Task: estimate the DFT-LDA result for CdZn5O6 (P3m1, trigonal).
Answer: formation energy -1.6 eV/atom

Task: estimate the GGA-PBE result for double perovskite LiLa2TaO6 (remark: doubtful: it includes the strain energy of another functional's geometry).
Answer: formation energy -3.1 eV/atom

Q: What does PET-OMAD-S (machine-learned potential) give for AlMo (Cmmm)?
A: The formation energy is -0.1 eV/atom.

Q: What does GGA-PBE give for Y3LuO6 (Cm)?
A: The formation energy is -3.6 eV/atom.